First-principles data

When Al on Si's site at the Lomer edge dislocation in Si (space group Fd-3m) (Burgers vector 1/2⟨110⟩, line along ⟨110⟩, glide plane (001), core structure: 5/7 ring, one defect per 15.4 Å of line) is calculated with HSE06 on r2SCAN geometries (remark: the same calculation in r2SCAN missed its lab check; the crystal between the cell's cores is strongly sheared), the defect–dislocation binding energy for q = -1, positive for attraction is 1.02 eV.